Simulation summary

| crystal | space group | system | theory | remark | result |
|---|---|---|---|---|---|
| hydroxylated monoclinic HfO2(-111), with 2.3 terminal OH and 2.3 bridging OH per nm² | - | C atom (in C8H8O2Ru; bonded to O and Ru; one of 2 alike) of the adsorbed product of the step Ru(chd)(CO)3 → Ru(chd)(CO)2* + CO (chd = 1,3-cyclohexadiene), coverage 0.76 per nm² | r2SCAN on r2SCAN+rVV10 geometries | the product may have lower forms | Bader effective charge of carbon in the ground state 0.95 e; Bader charge on core-ionised C, counting the hole's positive charge 0.38 e; increase in the adsorbate's Bader electron population with the core hole (an overestimate of the charge transfer) 0.15; highest minus lowest initial-state C 1s core-level shift (CLS) among like atoms 0.22 eV |
| Mg at the Σ17 (530)[001] STGB in bcc Mo | - | solute on the Mo site 3.0 Å away from the interface plane, boundary area of 0.87 nm² per solute atom | r²SCAN | this method missed its lab check | impurity segregation energy with respect to the substitutional position in bulk Mo (negative = attractive) -0.36 eV |
| CH3CH(ads) → CH2CH(ads) + H(ads) on Al-terminated RuAl(100) | - | - | RPBE//rev-vdW-DF2 | - | activation energy from the adsorbed reactant 0.96 eV |
| Q³ α-cristobalite SiO2(101) surface (4.9 SiOH nm⁻²) | - | band of the symmetric N-H stretch of NH2 bonded to Hf and N (one mode per cell) at the reacting site after the step O-HfCl3* + N2H4 → O-HfCl2(NHNH2)* + HCl (earlier: HfCl4 binds at O-H and loses Cl as HCl), slab model with a cell area of 1.6 nm² | GGA-PBEsol | not checked against measurements; the product may have lower forms | IR intensity per cell from the dynamic dipole normal to the surface 0.9 km/mol |
| gallium-doped wurtzite Al0.75Sc0.25N (8.33% of cation sites) | - | (0001) layer biaxially strained by +2%, one Al32Sc12Ga4N48 quasirandom cell, no configurational averaging | GGA-PBEsol | the same calculation in r2SCAN+rVV10 missed its lab check | basal-plane high-frequency permittivity ε∞,11, 3 ∥ c 5.35; ε∞,∥ 5.66 |
| TiSi2 | Fddd | Sn_Si center, lattice parameters ordered a < b < c | LAK + defect scattering theory | not checked against measurements | orientationally averaged specific residual resistivity (dilute limit) 2.04 μΩ cm per at.% |
| melt-quenched amorphous InGaZnO4 (quench rate 3 K/ps) | - | O atom (bonded to 1 In and 2 Ga; 3.08 Å from the defect) at an O vacancy (charge 0; the missing O was bonded to 1 Ga and 2 Zn; nearest metals Ga at 1.4 Å, Zn at 1.8 Å, Zn at 1.9 Å, Ga at 2.9 Å and Ga at 3.0 Å) | r²SCAN | not checked against measurements; a learned potential made the glass; with the core hole its sign may differ | initial-state ΔBE(O 1s) vs. the O mean in the defect-free film 0.31 eV; initial-state O 1s core-level binding energy shift relative to the same atom in the defect-free structure 0.03 eV |
| C diffusion in bulk hcp Ru | - | - | r²SCAN | this method missed its lab check | activation energy for diffusion (including any defect formation energy) 1.46 eV |
| bare W(110) | - | surface W atom (bonded to 10 W, and to C of the adsorbate; level with the adsorbate-free surface's top heavy atom) beside reacted SiMe3(NHSiMe3) (split into C5H16NSi2 (on W) and CH3 (on W)), coverage 0.88 per nm² | PBEsol ΔSCF on r2SCAN+rVV10 geometries | its lab check passed, but had no case like this; other products may be lower | W 4f7/2 binding energy (referenced to the Fermi level, calibrated to one measured line) 31.18 eV; W 4f7/2 binding energy shift relative to the substrate peak -0.21 eV |
| 180° domain wall on the (10-10) plane in wurtzite Al0.926Zn0.037Ti0.037N | - | zigzag IDB* wall, 1 random configuration, cell size 216 sites | HSE06 on r2SCAN+rVV10 geometries | not checked against measurements | domain wall formation energy per unit area 227 mJ/m²; average Peierls-type barrier for one-step motion of a flat domain wall 485 mJ/m² |
| pyrrole adsorbed on Si(100)-(2×1), with one Cl on each dimer atom | - | 0.85 intact molecules per nm² | r2SCAN+rVV10 | - | shortest non-bonded adsorbate H to surface Cl distance 2.86 angstrom |
| 2H-MoSe2:Br (P63/mmc, 6.25% Se-site substitution, [Br] = 2.0×10²¹ cm⁻³) | - | neutral dopants periodically arranged in the layered bulk, cell fixed to the undoped r2SCAN+rVV10 one, spin-orbit interaction omitted | LAK on r2SCAN+rVV10 geometries | not checked against measurements; its carriers are neither clearly free nor bound | valence-band shift ΔEv relative to the undoped crystal, aligned at the host cores -0.067 eV; fraction of spectral weight preserved at the valence band edge 96 %; Br-projected weight of the valence-band edge 0.4 %; energy of the minority-spin valence band edge relative to the majority-spin edge 0.101 eV |
| β-ZrF4(100) decorated with a single ZrF4 unit | - | reaction Zr* + 4 F* + 3 C2H6(g) → ZrF(C2H5)3(g) + 3 HF(g) at the added Zr atom (originally bonded to 6 F), in-plane supercell area: 1.54 nm2 | r2SCAN+rVV10 | this method missed its lab check on which materials etch | overall reaction energy per atom removed 9.63 eV |
| sulfur atom adsorbed on the (111) surface of iridium | - | lowest-energy site at a coverage of 1.7 S/nm² | rev-vdW-DF2 | this method missed its lab check on pure metals | reaction energy for H2S(g) → S(ads) + H2(g) (negative if exothermic) -2.37 eV |
| amorphous indium gallium zinc oxide with an atomic ratio of In:Ga:Zn = 1:3:2 | - | Ga atom (bonded to 4 O at 1.82 to 1.89 Å) (the 3rd highest in coupling of 3 such), pristine, quenched model 1 | LAK on r2SCAN geometries | such values missed their lab check; a learned potential made the glass | ⁷¹Ga NMR quadrupolar coupling parameter C_Q 16.8 MHz |
| amorphous In-Zn oxide (In:Zn = 2:1) | - | In atom (with a share of the trapped electrons; neighbours O at 2.20, 2.21, 2.27, 2.30 and 2.32 Å; nearest metal Zn at 2.91 Å; 2.67 Å from the defect) at interstitial H (charge -1; as a hydroxyl; nearest metals Zn at 2.3 Å, Zn at 2.5 Å, In at 2.7 Å, In at 2.9 Å and In at 2.9 Å) | HSE06 ΔSCF on r2SCAN geometries | not checked against measurements; a learned potential made the glass; it may ionize in a larger cell; metals trap two of the electrons, and in HSE06 such forms are almost never as stable as charge +1; includes a lasting rearrangement of the glass; without the cell's charged background, about 0.2 eV higher per unit of positive charge | core-electron binding energy shift ΔCEBE of In 3d from the In mean in the defect-free film -0.86 eV |
| β-Si3N4 | P63/m | Ta_i center, charge +3, spin 1, about S6 symmetry, nucleus: Si with 4 N at 1.69 to 1.78 Å, 2.86 Å from the atom with the most spin, mean of 6 alike | HSE | the isotropic part lacks core polarization | isotropic ²⁹Si hyperfine parameter A_iso -3.94 MHz; anisotropic part b of the silicon-29 hyperfine interaction (where A∥ = a + 2b) -0.45 MHz |
| amorphous indium gallium zinc oxide with an atomic ratio of In:Ga:Zn = 1:3:6 | - | O atom (bonded to 2 Ga and 1 Zn; 3.30 Å from the defect) at an O vacancy (charge +2; the missing O was bonded to 1 Ga and 3 Zn; nearest metals Zn at 2.1 Å, Ga at 2.3 Å, Zn at 2.5 Å, Zn at 2.6 Å and Zn at 3.1 Å) | r²SCAN | not checked against measurements; a learned potential made the glass; includes a lasting rearrangement of the glass; without the cell's charged background, about 0.2 eV higher per unit of positive charge; with the core hole its sign may differ | initial-state ΔBE(O 1s) vs. the O mean in the defect-free film -0.03 eV; initial-state O 1s core-level binding energy shift relative to the same atom in the defect-free structure -0.20 eV |
| CH2C(CH)CH* ⟶ CH2C(C)CH* + H* dissociation on the mixed Ru/Si-terminated (110) facet of RuSi (CsCl type) | - | - | rev-vdW-DF2 | - | C–H distance in the transition state, breaking bond 1.68 angstrom; imaginary frequency of the transition state (magnitude, rigid slab) 785 cm^-1; q_Bader(ads) at the TS -1.83 e; zero-point energy contribution to the forward activation barrier -0.11 eV |
| a-Al2O3 slab with 7.2 surface OH per nm² | - | reaction O-H* + MoCl5 → O-MoCl4* + HCl at a full inhibitor layer of iodoethane (bound by EtI + H* → C2H5* + HI; 4.5 per nm²), 10 Pa gas pressure, 1.11 nm² cell | transition-state theory on optB88-vdW//r2SCAN+rVV10 | not checked against measurements; from a constrained structure, not a true saddle; one patch of a glass that a learned potential made; the slab has a lower form; with estimated vibrations | log10 of the site-normalised net rate (s⁻¹) at 250 °C, parallel reactions not considered -4.8; log10 of the site-normalised net rate (s⁻¹) at 400 °C, parallel reactions not considered -4.2; log10 of the site-normalised net rate (s⁻¹) at 550 °C, parallel reactions not considered -3.9 |
| NiAl | Pm-3m | (110) APB, R = 1/2[1-11], after in-plane sliding away from the ideal structure | RPBE on r2SCAN geometries | the same calculation in r2SCAN missed its lab check | fault energy per unit area 449 mJ/m² |